At the r2SCAN+rVV10 level, an adsorbed aluminum cluster of 3 atoms on clean TiC(100) (most stable configuration found, no reaction with the surface) (remark: this method missed its lab check) shows an island binding energy per atom with respect to well-separated adatoms (> 0 if bound) of 0.49 eV, a detachment energy of one atom to an isolated adatom of 0.98 eV, an E$_{f}$/atom, referenced to the bulk metal of 0.37 eV and an E$_{b}$/n relative to isolated gas-phase atoms (positive = bound) of 3.37 eV.

According to r2SCAN on HSE06 geometries, B substituting for Ga adjacent to Cd substituting for Ga in wurtzite GaN (charge 0, spin 1/2, about C1 symmetry, nucleus: Cd with 4 N at 2.14 to 2.35 Å, part of the defect, 2.35 Å from the atom with the most spin) has a Voronoi atomic spin population ρ of 0.036 electrons.

According to PBEsol, indium diffusion along the CSL heterointerface of Cu(111) and N-terminated TaN(0001) in the WC structure (domain-matched at 4:3 surface unit cells, 30° twist, TaN carrying strains of -0.6% and -0.6%) (remark: the same calculation in r2SCAN missed its lab check; an idealized interface) has a [$\bar{1}$01] diffusion activation energy, migration plus any defect formation of 0.99 eV, a [1$\bar{2}$1] diffusion activation energy, migration plus any defect formation of 0.99 eV, a minimum activation energy over directions, referenced to bulk diffusion of -0.81 eV and an E$_{a}$,gb(min) − E$_{a}$,bulk + ΔE$_{seg}$ of -0.82 eV.

According to HSE06, C_O + H near the interface of amorphous HfO$_{2}$ on amorphous In$_{3}$GaZn$_{2}$O$_{8}$ (6.4 Å deep in a-In$_{3}$GaZn$_{2}$O$_{8}$, measured from interface 2) (remark: one site in one model; shallow levels aren't counted; the passivant doesn't stay bonded at the defect; includes a wider rearrangement of the stack) has an only stable charge state within the gap of amorphous In$_{3}$GaZn$_{2}$O$_{8}$ of 7 e.

According to optB88-vdW on rev-vdW-DF2 geometries, an ordered monolayer of the thiol C18H38S (R-SH → RS* + H*, R = octadecyl, H* on a surface anion) on bare tetragonal SrTiO3(001), SrO-ended (coverage 4.95 molecules nm⁻², 3 per surface cell) (remark: this kind of calculation missed its lab check; such changes were mostly too negative; protons moved, so the layer isn't quite the equation's product) has a vacuum level shift ΔE$_{vac}$ on coating, excluding band bending of 1.93 eV.

According to r2SCAN, an In atom (bonded to 5 O; 3.75 Å from the defect) at an O vacancy holding one H (charge +1; as H on metal; the missing O was bonded to 3 In and 1 Zn; nearest metals In at 1.9 Å, In at 2.3 Å, In at 2.3 Å, Zn at 2.7 Å and In at 3.3 Å) in amorphous ternary oxide containing indium and zinc in a mole ratio of 2 to 1 (remark: not checked against measurements; a learned potential made the glass; without the cell's charged background, about 0.2 eV higher per unit of positive charge; with the core hole its sign may differ) has an initial-state In 1s core-level shift (CLS) from the mean In binding energy in the defect-free film of -0.22 eV and a change in the atom's initial-state In 1s binding energy on introducing the defect of -0.07 eV.

According to RPBE+D4, H diffusion along the coincidence interface of Rh(111) with two sheets of graphene (13:16 interface supercell, layers twisted by 13.9°, graphene lattice strained -1.6% and -1.6%) (remark: the same calculation in r2SCAN missed its lab check; an idealized interface; its electronic state is unsure; its dispersion energy is unsure) has an activation energy for migration of interstitial H along [$\bar{1}$01] of 0.22 eV and an activation energy for migration of interstitial H along [1$\bar{2}$1] of 0.22 eV.

At the optB88-vdW//rev-vdW-DF2 level, the reaction Ru(dmpd)2* → Ru(CH3C(CH)CHC(CH2)CH3)(dmpd)* + H* on Ru(0001) precovered with 0.6 dmpd per nm² (1.59 nm² cell, dmpd: 2,4-dimethylpentadienyl) (remark: the same calculation in rev-vdW-DF2 missed its lab check on clean surfaces' barriers) shows an activation energy from the adsorbed reactant of 0.26 eV and a transition-state destabilisation relative to the clean surface, both energies referenced to the gas (positive = less stable) of 0.12 eV.

At the TASK level, interstitial H near the interfaces of the Hf$_{0.5}$Zr$_{0.5}$O$_{2}$/SiO$_{2}$ stack on Si(001) (d = 1.7 Å into a-SiO$_{2}$ from the first SiO$_{2}$/Hf$_{0.5}$Zr$_{0.5}$O$_{2}$ interface (interface 2), 1×O in the +1 state, 2×Hf in the -1 state) (remark: one site in one model; one charge is only metastable; the same calculation in HSE06 missed its lab check) shows an E(+1/0) − E$_{V}$, with E$_{V}$ of Si of 2.73 eV.

According to r2SCAN, S substituting for N adjacent to Sc substituting for Al in wurtzite AlN [P6$_{3}$mc] (net charge +1 e) (remark: such values missed their lab check) has a N 1s ΔBE (initial state, defective minus perfect crystal, 3-atom average at 2.4 Å from the defect center) of 0.09 eV, an initial-state N 1s core-level binding energy shift relative to the pristine crystal for an atom 3.6 Å from the defect center of 1.21 eV and a N 1s ΔBE (initial state, defective minus perfect crystal, 3-atom average at 4.2 Å from the defect center) of 0.53 eV.

According to HSE06 ΔSCF on r2SCAN geometries, Ge substituting for Si adjacent to Ti substituting for Si in beta-Si$_{3}$N$_{4}$ (charge 0, atom: Ti with 4 N at 1.87 to 1.89 Å, part of the defect) (remark: such values missed their lab check, which had only other elements) has a Ti 2p BE shift referenced to the titanium-on-silicon defect with charge 0 of -0.05 eV.

According to harmonic transition-state theory on r2SCAN+rVV10//rev-vdW-DF2, the reaction SiH3N(CH3)2* → N(CH3)2* + SiH3* on Si-terminated C54-TiSi2(111) precovered with 3.7 N(CH3)2 per nm² (slab area 1.36 × 10⁻¹⁴ cm² per cell) (remark: the same calculation in rev-vdW-DF2 missed its lab check on clean surfaces' barriers; the layer rearranges into a higher form than its reference, and a lower one may exist; the barrier may be far too high, as the top wasn't joined to the reactant; no saddle, as the path falls straight to the products; may be too fast, as any rise to the separated fragments isn't counted) has a common logarithm of the reaction probability per surface collision from the gas phase at 300 °C, layer blocking not included of -13.1.